compound; space group; theory; result
ordered CsGdTe0.5S1.5; P3m1; r²SCAN+rVV10; sizes of spin moments (with spin-orbit coupling, Gd) 6.95 μB
CsRb3Np2Te6; C2/m; r²SCAN+rVV10; "sizes of spin moments (with spin-orbit coupling, Np) 3.26 μB; sizes of spin moments (with spin-orbit coupling, Te) 0.13 μB"
Cs2OsO3; P63/mmc; r²SCAN+rVV10; "sizes of spin moments (with spin-orbit coupling, Os) 0.67 μB; sizes of spin moments (with spin-orbit coupling, O) 0.19 μB"
KEuIrH6; F-43m; r2SCAN; "sizes of spin moments (with spin-orbit coupling, Eu) 6.80 μB; net spin moment (with spin-orbit coupling) 6.98 μB per formula unit"